Compound, Space group, Functional, Volume [Å³/atom]
monoclinic Cu5SnO4(BO3)2, P21/c, r2SCAN+U, 10.3